Simulation summary

Crystal  Space group  Case  Functional  Remark  Result
elemental silicon (310) surface  Fd-3m  step-cut slab, t = 18.1 Å, 2D cell parameters 10.18 Å, 10.18 Å and 115°  r²SCAN  on a k-mesh that may miss the band edges  calculated slab band gap including surface states 0.24 eV
initially bare monoclinic ZrO2(-111), then modified (O replaced by 2 Cl: 5.3 per nm²)  -  recoil ejection of ZrCl3 from the surface, kick along the outward normal to the group ZrCl3 as a whole, which has 3 Zr-Cl bonds to the surface and whose Zr lies 1.59 Å below the highest atom, 1.33 nm² cell at 0 K  r²SCAN  on a coarse k-mesh that may miss the band edges  calculated initial band gap of the slab (before the kick) 3.34 eV